Simulation summary

Task: estimate the DFT (r2SCAN) result for the point defect Zn_i[0] in Zr4Zn2In5 in P2/m (33-atom cell).
Answer: greatest distance moved by any host atom 0.321 Å

Q: What does DFT (r2SCAN) give for a BaAu3Si(11-20) slab in R3m (6.8 Å film) (remark: doubtful: the cells may differ in a second way, such as a distortion that only some of them made, so their differences needn't come from the stated change)?
A: The work function φ is 3.81 eV.

Q: What does hybrid DFT (HSE06) give for Sn substituting for Ga in Ir2ZnGa in Fm-3m (1 in 8)?
A: The substitution energy E_sub is 0.67 eV.

Q: What does DFT (r2SCAN) give for the point defect v_Ni[0] in Mg2NiAg in Fm-3m (32-atom cell)?
A: The density of states within about 0.4 eV of the Fermi energy is 0.404 states/eV per atom.

Task: estimate the MACE-MPA-0 (machine-learned potential) result for an Ir5Rh4(0 0 1) slab in Immm (11.4 Å film).
Answer: surface energy per unit area 2.81 J/m^2

Task: estimate the r²SCAN+rVV10 result for the point defect F_i[0] in GeBiTe3 in P-1 (30-atom cell).
Answer: density of states within about 0.4 eV of the Fermi energy 0.346 states/eV per atom

Task: estimate the DFT-PBEsol result for the (1 0 0) facet of samarium orthoferrite (SmFeO3) in Pnma (10.6 Å film) (remark: doubtful).
Answer: surface energy per unit area 1.02 J/m^2

Task: estimate the DFT (r2SCAN) result for CoMg8 in P-62m.
Answer: average volume per atom 20.4 Å3/atom

Task: estimate the HSEsol result for AsSeCl in P21/m.
Answer: calculated energy band gap 1.48 eV

Task: estimate the PET-OMAD-S (machine-learned potential) result for Ag7Cu3 in P4mm.
Answer: bulk elastic modulus 124 GPa

Task: estimate the DFT (r2SCAN) result for the (0 0 1) facet of scandium tantalate (ScTaO4) in P21 (5.1 Å film).
Answer: surface energy per unit area 1.92 J/m^2

Q: What does hybrid DFT (HSE06) give for a TiNb2C(10-10) slab in P63/mmc (13.3 Å film) (remark: doubtful: it includes the strain energy of another functional's geometry)?
A: The surface energy per unit area is 2.69 J/m^2.

Task: estimate the DFT (r2SCAN) result for BaSrSH2 in C2/m.
Answer: isotropic aggregate VS 2.571 km s⁻¹ and elastic Debye temperature θD 296.4 K

Task: estimate the r²SCAN+D4 result for a neutral Si-on-P antisite in Ca2Cu4Si3P in P4mm (40-atom cell, from the pure elements).
Answer: formation energy 0.86 eV

Task: estimate the HSEsol result for the point defect Se_Sb (site 1 of 3) in Al2AsSb in Cm (1 in 8).
Answer: density of states within about 0.4 eV of the Fermi energy 0.210 states/eV per atom

Q: What does DFT (r2SCAN) give for the point defect In_Al (4-fold site) in dicalcium aluminate (Ca2Al2O5) in Fmmm (1 in 8)?
A: The substitution energy E_sub is 4.56 eV.